{"compound": "hexagonal GaN", "system": "Li_i-Ca_Ga, charge +1, spin 1/2, about Cs symmetry, nucleus: Ca with 5 N at 2.17 to 2.88 Å and 1 Li at 2.47 Å, part of the defect, 2.17 Å from the atom with the most spin", "method": "r²SCAN on HSE06 geometries", "remark": "the isotropic part lacks core polarization", "isotropic ⁴³Ca hyperfine coupling a [MHz]": -11.0, "axial ⁴³Ca hyperfine coupling b (A∥ = a + 2b) [MHz]": -8.46}
{"compound": "AlSb", "space_group": "F-43m", "system": "vanadium (V, which isn't a vacancy) on Al's site, in the growth that favours it most, with chemical potentials relative to the elements of -0.36 eV for V and -0.36 eV for Al", "method": "r²SCAN+rVV10 with HSE06 band edges", "remark": "not checked against measurements", "formation energy with Fermi level at valence band top (charge 0) [eV]": 1.30, "formation energy with Fermi level at valence band top (charge -1) [eV]": 2.52, "formation energy with Fermi level at valence band top (charge -2) [eV]": 4.67, "formation energy with Fermi level in mid gap [eV]": 1.30}
{"compound": "gaseous TiCl3(hmds)⁺", "system": "doublet, cation of: (bis(trimethylsilyl)amido)trichlorotitanium", "method": "ωB97X-D3(BJ)", "Ti-Cl distance (center to ligand) [Å]": 2.142, "Ti-N distance [Å]": 1.983, "smallest Cl-Ti-Cl angle [degrees]": 108, "largest Cl-Ti-Cl angle [degrees]": 116, "smallest Cl-Ti-N angle [degrees]": 105, "largest Cl-Ti-N angle [degrees]": 113}
{"compound": "amorphous In-Ga mixed oxide with a molar In-to-Ga ratio of 2:1", "system": "O atom (bonded to 3 In and 1 Ga; 3.22 Å from the defect) at an O vacancy (charge 0; the missing O was bonded to 2 In and 2 Ga; nearest metals In at 1.8 Å, Ga at 1.8 Å, In at 2.1 Å, Ga at 2.3 Å and Ga at 3.7 Å)", "method": "HSE06 on r²SCAN geometries", "remark": "such values missed their lab check; a learned potential made the glass", "quadrupole coupling C_Q of ¹⁷O [MHz]": 2.31}
{"compound": "adsorbed MoO2I2 on Mo(110) with preadsorbed CO at 10.7 per nm²", "system": "1.12 nm² cell", "method": "rev-vdW-DF2", "remark": "the layer rearranges into a higher form than its reference, and a lower one may exist", "shortest bond from adsorbate Mo to surface Mo [Å]": 2.65, "shortest bond from adsorbate I to surface Mo [Å]": 2.79, "shortest bond from adsorbate O to surface Mo [Å]": 2.05, "longest Mo-I bond length within the adsorbate [Å]": 3.06, "longest Mo-O bond length within the adsorbate [Å]": 2.11}
{"compound": "amorphous Si3N4 slab with 4.3 F/nm² and 4.3 NH/nm² on its surface", "system": "C atom (bonded to H, N and C; one of 2 alike) of intact adsorbed pyridine, coverage 0.86 per nm²", "method": "PBEsol ΔSCF on r²SCAN+rVV10 geometries", "remark": "not checked against measurements; one small patch, and a learned potential made the glass; the surface is metastable, as it has a lower form; less sure, as electrons probably drifted into a level that the hole pulls down", "core-level C 1s binding-energy shift (relative to C bonded to H, N and C in gaseous pyridine) [eV]": 0.37}
{"compound": "amorphous GeSe", "system": "reaction Ge-Se + HF → Ge-F + H-Se of one molecule with one Ge-Se bond, lowest found in a search over such bonds", "method": "r²SCAN on r²SCAN+rVV10 geometries", "remark": "barely checked against measurements; a learned potential made the glass; probably about 0.2 eV too low, to judge by coupled cluster on molecules; the attacked bond doesn't fully break", "transition-state energy (relative to the free gas and the empty glass) [eV]": 0.35}
{"compound": "N vacancy with added Cl near the Si3N4/Si(001) interface", "system": "0.1 Å into the Si from interface 1", "method": "r²SCAN", "remark": "one site in one model; one charge is only metastable; the same calculation in HSE06 missed its lab check", "transition level above valence band of Si (+2/+1) [eV]": -0.06}
{"compound": "substitutional fluorine impurity (F_O) in amorphous In-Ga-Zn-O of composition In:Ga:Zn = 5:1:6", "system": "at an O site originally bonded to Zn at 1.90 Å, Zn at 1.93 Å, In at 2.09 Å", "method": "DD-PBE0", "remark": "a learned potential made the glass; not checked against measurements; one site in one model; includes a lasting rearrangement of the glass", "Fermi level, counted upwards from the conduction band minimum, at which the ion takes two electrons and parts into a neutral O vacancy and a distant ion (charge +1) [eV]": 0.49}
{"compound": "hydroxylated (101) face of α-cristobalite (SiO2) bearing 4.9 Q³ silanols per nm²", "system": "etch step (*NH)Si(CH3)3 + HF(g) → *NH2 + SiF(CH3)3(g) (HF breaking the last Si-N back bond), 1.63 nm² cell", "method": "r²SCAN+rVV10", "remark": "the saddle covers only a later part of the step; so low a frequency is only rough", "lower bound on the transition state's imaginary frequency [cm-1]": 104}
{"compound": "outward hopping of atomic F at the Pd(111) facet", "system": "the most weakly bound atom of an adsorbed layer of 10.1 F atoms/nm² (6 per cell), with the others left on the surface, from its most stable site up to 2.15 Å deep to that on the surface", "method": "RPBE on rescaled rev-vdW-DF2 geometries", "remark": "not checked against measurements; a host atom moved far off its site; metastable, as a structure with a displaced host atom lies lower; the saddle leads to a state with a displaced host atom; not the effective barrier, as the route passes a lower minimum that would trap the atom", "energy of the saddle point relative to the starting site (without zero-point energy) [eV]": 0.07}
{"compound": "amorphous Ga-Zn oxide (Ga:Zn = 5:1)", "system": "O atom (bonded to 2 Ga and 1 Zn; 1.61 Å from the defect) at interstitial H (charge -1; as a hydroxyl; nearest metals Ga at 2.4 Å, Ga at 2.5 Å, Ga at 2.5 Å, Ga at 2.6 Å and Zn at 2.6 Å)", "method": "r²SCAN", "remark": "such values missed their lab check; a learned potential made the glass; metals trap two of the electrons; includes a lasting rearrangement of the glass", "quadrupole coupling C_Q of ¹⁷O [MHz]": 4.17, "field-gradient asymmetry η": 0.74}
{"compound": "Ti diffusion in bulk Al", "method": "GGA-PBEsol", "remark": "the same calculation in r2SCAN missed its lab check", "activation energy including any defect formation [eV]": 2.27}
{"compound": "alpha-Al2O3", "space_group": "R-3c", "system": "interstitial Ni, charge -1, spin 1/2, about C1 symmetry, nucleus: O with 3 Al at 1.82 to 1.90 Å and 1 Ni at 1.97 Å, 1.97 Å from the atom with the most spin", "method": "r²SCAN on HSE06 geometries", "remark": "this charge is never the stable one; in a test radical the isotropic part was over 25% off the all-electron value", "isotropic ¹⁷O hyperfine coupling a [MHz]": -173, "axial ¹⁷O hyperfine coupling b (A∥ = a + 2b) [MHz]": -20.2}
{"compound": "subsurface interstitial C under the Si-terminated ZrSi2(021) surface", "system": "axes c < a < b, 1.6 C atoms/nm², most stable site up to 2.58 Å deep", "method": "r²SCAN+rVV10 on rescaled rev-vdW-DF2 geometries", "remark": "the same calculation in rev-vdW-DF2 missed its lab check on pure metals; a host atom moved far off its site", "absorption energy (C taken from gaseous CH4 minus 2 H2, negative if exothermic) [eV]": 2.36, "energy relative to C on the surface [eV]": 0.78}
{"compound": "(10-10)-oriented AlN whose outermost Al atoms each carry one NH2 and whose outermost N atoms each carry one H", "system": "Cl atom (bonded to Ti; one of 4 alike) of intact adsorbed TiCl4, coverage 1.08 per nm²", "method": "r²SCAN ΔSCF on r²SCAN+rVV10 geometries", "remark": "not checked against measurements", "core-level Cl 2p3/2 binding-energy shift (relative to Cl bonded to Ti in gaseous TiCl4) [eV]": -3.66, "initial-state part of the Cl 2p3/2 shift (relative to Cl bonded to Ti in gaseous TiCl4) [eV]": -2.48, "final-state (screening) part of the Cl 2p3/2 shift (relative to Cl bonded to Ti in gaseous TiCl4) [eV]": -1.18}
{"compound": "rutile TiO2", "space_group": "P42/mnm", "system": "Mn on Ti's site, net spin 3 μB at charge 0 and 4 μB at charge -1", "method": "r²SCAN", "remark": "depends on the cell's size; such barriers missed their lab check, and real ones can be far lower", "Marcus capture barrier (electron capture at charge 0) [eV]": 0.00}
{"compound": "amorphous In-Ga-Zn oxide (In:Ga:Zn = 5:1:3)", "system": "O atom (bonded to 3 In; 3.38 Å from the defect) at an O vacancy with one H 3.8 Å away (charge -1; as H on metal; the missing O was bonded to 1 Ga and 2 Zn; the metals nearest to the vacant site are In at 1.6 Å, In at 1.8 Å, Zn at 1.9 Å, Zn at 3.5 Å and In at 3.6 Å)", "method": "HSE06 on r²SCAN geometries", "remark": "such values missed their lab check; a learned potential made the glass; it may ionize in a larger cell; metals trap two of the electrons, and in HSE06 such forms are almost never as stable as charge +1", "quadrupole coupling C_Q of ¹⁷O [MHz]": 4.35}
{"compound": "reaction Hf(N(CH3)2)3(Cp)* → Hf(CH3NCH2)(N(CH3)2)2(Cp)* + H* on Hf/N-terminated HfN(100)", "method": "r²SCAN+rVV10//rev-vdW-DF2", "remark": "this method puts whole depositions too far uphill", "reaction energy (each species adsorbed separately) [eV]": -1.12}
{"compound": "4H-SiC", "space_group": "P63mc", "system": "vanadium (V, which isn't a vacancy) on Si's site next to interstitial H, 4H polytype, charge -2, spin 1, on the quasi-cubic site of Si, about Cs symmetry, nucleus: C with 3 Si at 1.82 to 1.84 Å and 1 V at 2.07 Å, 2.07 Å from the atom with the most spin", "method": "HSE", "principal ¹³C hyperfine value (smallest in size) [MHz]": -11.6, "principal ¹³C hyperfine value (middle in size) [MHz]": -12.3, "principal ¹³C hyperfine value (largest in size) [MHz]": -13.1, "core-polarization part of the isotropic ¹³C hyperfine coupling [MHz]": 1.45}
{"compound": "the first transition state in the aqueous oxidation of the Si-Si bond of Si(OH)3-SiH2F (a cluster model of silicon) by HO2⁻", "system": "3 further explicit waters, etchant at 1 mol/L, multistep oxidation; at this point: Si-O forms and H transfer", "method": "ωB97M-V/SMD//B3LYP-D4", "Si-Si Wiberg bond order (bond to the leaving group)": 0.85, "intrinsic atomic orbital charge on the central Si [e]": 1.51, "intrinsic atomic orbital charge on the leaving Si [e]": 0.75}
{"compound": "borophosphosilicate glass with three B and two P to 14 Si (modelled as Si28B6P4O75)", "system": "reaction Si-O + HCl → Si-Cl + H-O of one molecule with one Si-O bond, at one 1.61 Å bond picked for a low transition state, with the attacked Si bonded to 4 O, and the leaving O to 2 Si at an angle of 140° to the bond", "method": "r²SCAN on r²SCAN+rVV10 geometries", "remark": "not checked against measurements; the glass is a bond-switching model", "energy of the molecule beside the bond before it reacts (relative to the free gas and the empty glass) [eV]": 0.30}
{"compound": "amorphous indium gallium zinc oxide with an atomic ratio of In:Ga:Zn = 4:1:1", "system": "H atom (neighbours In at 1.77 Å (which has 4 O), Zn at 1.96 Å (4 O); nearest O at 2.38 and 2.48 Å) at interstitial H (charge -1; as H on metal; nearest metals In at 1.8 Å, Zn at 2.0 Å, In at 2.6 Å, Ga at 3.0 Å and Ga at 3.2 Å)", "method": "r²SCAN", "remark": "such values missed their lab check, which had only other elements; a learned potential made the glass; usually not the lowest form at this charge", "quadrupole coupling C_Q of ²H [MHz]": 0.056, "field-gradient asymmetry η": 0.17}
{"compound": "rock-salt PbSe", "space_group": "Fm-3m", "system": "Al on Pb's site", "method": "r²SCAN+rVV10", "Bader charge of the Al atom (defect charge +1) [e]": 2.22}
{"compound": "MoSi2", "space_group": "I4/mmm", "system": "free-standing 2.94 nm thick (110) film, 13 atomic layers, with 5.6 O atoms/nm² adsorbed in an ordered layer on the top face, 300 K, current along [1-10]", "method": "PBEsol on rescaled r²SCAN geometries", "remark": "not checked against measurements", "ballistic conductance per width [G₀/nm]": 7.75, "ballistic conductance per cross-sectional area [×10¹⁵ S/m²]": 0.204, "ratio to the bulk's ballistic conductance per area": 1.68, "ratio to the bulk's conductivity (at the same constant relaxation time)": 1.11, "ratio to the clean film's ballistic conductance (along the same crystal direction)": 0.837}
{"compound": "Si0.5Ge0.5(100)-2×1 with 1 ML of Cl (one on every dimer atom)", "system": "F atom (bonded to Ge of the surface) of reacted NF3 (split into FN (on Ge and Si), F (on Si) and F (on Ge)), coverage 0.82 per nm²", "method": "r²SCAN ΔSCF on r²SCAN+rVV10 geometries", "remark": "not checked against measurements; one random arrangement of the alloy; other products may be lower", "core-level F 1s binding-energy shift (relative to F bonded to N in gaseous NF3) [eV]": -4.80, "initial-state part of the F 1s shift (relative to F bonded to N in gaseous NF3) [eV]": -2.11, "final-state (screening) part of the F 1s shift (relative to F bonded to N in gaseous NF3) [eV]": -2.69}
{"compound": "α-quartz GeO2", "space_group": "P3121", "system": "Hf on Ge's site next to a vacancy of O, charge +2, atom: Hf with 6 O at 1.89 to 2.65 Å, part of the defect", "method": "HSE06 ΔSCF on r²SCAN geometries", "remark": "such values missed their lab check, which had only other elements; the frozen core may make Hf's shifts 10 to 20% too large", "core-level Hf 4f binding-energy shift (relative to Hf on Ge's site at charge 0) [eV]": 1.42}
{"compound": "amorphous In-Zn mixed oxide with a molar In-to-Zn ratio of 1:1", "system": "In atom (bonded to 5 O; to 4 O without the defect; 2.76 Å from the defect) at interstitial H (charge -1; as a hydroxyl; nearest metals Zn at 2.3 Å, Zn at 2.5 Å, In at 2.8 Å, Zn at 3.3 Å and In at 3.3 Å)", "method": "HSE06 on r²SCAN geometries", "remark": "such values missed their lab check, which had only other elements; a learned potential made the glass; it may ionize in a larger cell; metals trap two of the electrons, and in HSE06 such forms are almost never as stable as charge +1", "quadrupole coupling C_Q of ¹¹⁵In [MHz]": 230}
{"compound": "cubic Y2O3", "system": "Hf_Y center, charge -1, on the Y site with 6 O at 2.25 to 2.33 Å, atom: Hf with 6 O at 2.08 to 2.76 Å, part of the defect", "method": "HSE06 ΔSCF on r²SCAN geometries", "remark": "such values missed their lab check, which had only other elements; the frozen core may make Hf's shifts 10 to 20% too large", "core-level Hf 4f binding-energy shift (relative to Hf on Y's site at charge +1) [eV]": -1.75}
{"compound": "GaAs(110), with one OH on each top Ga and one H on each top As", "system": "band of the O-H stretch of OH bonded to Ga (the lower in wavenumber of 2 such; one mode per cell) at the reacting site after the step O-H* + SiMe3(NMe2) → O-SiMe3* + HNMe2, 1.4 nm² cell", "method": "rev-vdW-DF2", "remark": "not checked against measurements; the product may have lower forms", "infrared intensity (per cell, field normal to the surface) [km/mol]": 4.6}
{"compound": "amorphous indium gallium zinc oxide with an atomic ratio of In:Ga:Zn = 2:1:3", "system": "Ga atom (bonded to 5 O at 1.90 to 2.00 Å), defect-free, quenched sample 3", "method": "r²SCAN", "remark": "such values missed their lab check; a learned potential made the glass", "quadrupole coupling C_Q of ⁷¹Ga [MHz]": 22.1, "field-gradient asymmetry η": 0.26}
{"compound": "NH adsorbed on Al/Co-terminated CoAl(110) precovered with 14.3 O per nm²", "system": "0.91 nm² cell", "method": "rev-vdW-DF2", "remark": "the surface itself rearranges; the layer rearranges into a lower form than its reference; an adsorbed state may be short-lived; the layer has a lower arrangement that the search missed; may include a further rebuilding of the surface; the layer is metastable", "net Bader charge on the adsorbate [e]": -1.34, "work function change on adsorption [eV]": -0.02, "highest harmonic wavenumber of the adsorbate [cm-1]": 3390}